reaction Sc(N(CH3)2)3* → Sc(CH3NCH2)(N(CH3)2)2* + H* on Al/Sc-terminated Al3Sc(111) precovered with 15.3 Al per nm², slab cell with a surface area of 2.03 nm²
functional: harmonic transition-state theory on rev-vdW-DF2
remark: this method missed its lab check on clean surfaces' barriers; the surface itself rearranges; an adsorbed state may be short-lived; the barrier may be far too high, as the path may not begin at the reactant's lowest pose; only an estimate, as no saddle converged; may be too fast, as any rise to the separated fragments isn't counted
base-10 logarithm of the forward reaction rate constant in s⁻¹ at 200 °C: 0.7
base-10 logarithm of the forward reaction rate constant in s⁻¹ at 300 °C: 2.8
base-10 logarithm of the forward reaction rate constant in s⁻¹ at 400 °C: 4.3

CH3N(C)CHCH(O)N(CH2)CH3* dissociation to CH3N(C)CHCH(O)N(CH)CH3* + H* at the (0001) surface of cobalt
functional: harmonic transition-state theory on RPBE//rev-vdW-DF2
base-10 logarithm of the forward reaction rate constant in s⁻¹ at 200 °C: 6.6
base-10 logarithm of the forward reaction rate constant in s⁻¹ at 300 °C: 7.8
base-10 logarithm of the forward reaction rate constant in s⁻¹ at 400 °C: 8.7
log10 of the reverse rate constant in s⁻¹ at 300 °C, per site at unit coverages: 4.9

H2* + F* → HF* + H* on Ir(211) (14.6 F/nm² precoverage), slab cell with a surface area of 1.09 nm²
functional: harmonic transition-state theory on rev-vdW-DF2
remark: this method missed its lab check on clean surfaces' barriers; the layer rearranges into a higher form than its reference, and a lower one may exist; the layer has a lower arrangement that the search missed; a lower minimum lies just before the saddle
base-10 logarithm of the per-site forward rate constant in s⁻¹ at 200 °C and unit coverages: 10.0
base-10 logarithm of the per-site forward rate constant in s⁻¹ at 300 °C and unit coverages: 9.8
base-10 logarithm of the per-site forward rate constant in s⁻¹ at 400 °C and unit coverages: 9.7

Zr(C2H5)I3* + H* → ZrI3* + C2H6* on Al-terminated D0₂₃-ZrAl3(110)
functional: harmonic transition-state theory on r2SCAN+rVV10//rev-vdW-DF2
remark: the same calculation in rev-vdW-DF2 missed its lab check on barriers
base-10 logarithm of the per-site forward rate constant in s⁻¹ at 200 °C and unit coverages: 5.1
base-10 logarithm of the per-site forward rate constant in s⁻¹ at 300 °C and unit coverages: 6.6
base-10 logarithm of the per-site forward rate constant in s⁻¹ at 400 °C and unit coverages: 7.6
log10 of the reverse rate constant in s⁻¹ at 300 °C, per site at unit coverages: 6.0

surface reaction H2O* → OH* + H* on the (110) face of molybdenum with 1.1 preadsorbed C6H5CH3 per nm², slab cell with a surface area of 1.75 nm²
functional: harmonic transition-state theory on RPBE//rev-vdW-DF2
base-10 logarithm of the forward reaction rate constant in s⁻¹ at 200 °C: 7.7
base-10 logarithm of the forward reaction rate constant in s⁻¹ at 300 °C: 8.5
base-10 logarithm of the forward reaction rate constant in s⁻¹ at 400 °C: 9.0
log10 of the reverse rate constant in s⁻¹ at 300 °C, per site at unit coverages: -1.4

the reaction AlH2(hfac)* → AlH2* + hfac* on Al/Cu-terminated θ-CuAl2(101), hfac: hexafluoroacetylacetonate
functional: harmonic transition-state theory on RPBE//rev-vdW-DF2
remark: the saddle has no imaginary mode on a rigid slab; the surface itself rearranges; the barrier may be too low, as DFT didn't follow the whole path; DFT didn't follow the whole path
base-10 logarithm of the forward reaction rate constant in s⁻¹ at 200 °C: 1.6
base-10 logarithm of the forward reaction rate constant in s⁻¹ at 300 °C: 3.6
base-10 logarithm of the forward reaction rate constant in s⁻¹ at 400 °C: 5.0
log₁₀ of the surface reaction probability per collision from the gas phase at 300 °C: -13.3

the reaction Hf(NH2)(Cp)* + H* → Hf(NH2)* + CpH* on Hf/N-terminated HfN(100)
functional: harmonic transition-state theory on rev-vdW-DF2
remark: this method missed its lab check on barriers; close to its periodic image, so may depend on the cell's size; a lower minimum lies just before the saddle; only an estimate, as no saddle converged
base-10 logarithm of the per-site forward rate constant in s⁻¹ at 200 °C and unit coverages: -10.4
base-10 logarithm of the per-site forward rate constant in s⁻¹ at 300 °C and unit coverages: -6.4
base-10 logarithm of the per-site forward rate constant in s⁻¹ at 400 °C and unit coverages: -3.6

*CH3N(CH3)CH2CHNCH3 → *CH3N(CH3)CH2CHNCH2 + *H on NiAl(100) (Al-terminated)
functional: harmonic transition-state theory on r2SCAN+rVV10//rev-vdW-DF2
remark: the same calculation in rev-vdW-DF2 missed its lab check on barriers
base-10 logarithm of the forward reaction rate constant in s⁻¹ at 200 °C: 6.8
base-10 logarithm of the forward reaction rate constant in s⁻¹ at 300 °C: 7.9
base-10 logarithm of the forward reaction rate constant in s⁻¹ at 400 °C: 8.6
log10 of the reverse rate constant in s⁻¹ at 300 °C, per site at unit coverages: 6.8
log₁₀ of the surface reaction probability per collision from the gas phase at 300 °C: 0.0

RuF5* dissociation into RuF4* and F* on Al-terminated RuAl(100) with 14.9 preadsorbed H atoms per nm², slab cell with a surface area of 1.07 nm²
functional: harmonic transition-state theory on rev-vdW-DF2
remark: this method missed its lab check on clean surfaces' barriers; the layer rearranges into a higher form than its reference, and a lower one may exist; may be too fast, as any rise to the separated fragments isn't counted
base-10 logarithm of the forward reaction rate constant in s⁻¹ at 200 °C: 6.5
base-10 logarithm of the forward reaction rate constant in s⁻¹ at 300 °C: 7.8
base-10 logarithm of the forward reaction rate constant in s⁻¹ at 400 °C: 8.7

surface reaction OCCHCO_ads → CHCO_ads + CO_ads over Rh(100)
functional: harmonic transition-state theory on RPBE//rev-vdW-DF2
base-10 logarithm of the forward reaction rate constant in s⁻¹ at 200 °C: 13.0
base-10 logarithm of the forward reaction rate constant in s⁻¹ at 300 °C: 13.1
base-10 logarithm of the forward reaction rate constant in s⁻¹ at 400 °C: 13.1
log10 of the reverse rate constant in s⁻¹ at 300 °C, per site at unit coverages: 0.9

the reaction RuO4* → RuO3* + O* on Ru(0001) precovered with 5.9 CH3 per nm², 1.02 nm² cell
functional: harmonic transition-state theory on RPBE//rev-vdW-DF2
remark: an adsorbed state may be short-lived; it may split as it lands; may be too fast, as any rise to the separated fragments isn't counted
base-10 logarithm of the forward reaction rate constant in s⁻¹ at 200 °C: 13.0
base-10 logarithm of the forward reaction rate constant in s⁻¹ at 300 °C: 13.1
base-10 logarithm of the forward reaction rate constant in s⁻¹ at 400 °C: 13.1

elementary step SiH2I2* → SiH2I* + I* on CoSi2(111) (Si termination) with PF3 pre-adsorbed at 1.8 per nm², slab cell with a surface area of 1.12 nm²
functional: harmonic transition-state theory on rev-vdW-DF2
remark: this method missed its lab check on clean surfaces' barriers
base-10 logarithm of the forward reaction rate constant in s⁻¹ at 200 °C: 6.6
base-10 logarithm of the forward reaction rate constant in s⁻¹ at 300 °C: 7.6
base-10 logarithm of the forward reaction rate constant in s⁻¹ at 400 °C: 8.3
log10 of the reverse rate constant in s⁻¹ at 300 °C, per site at unit coverages: -1.9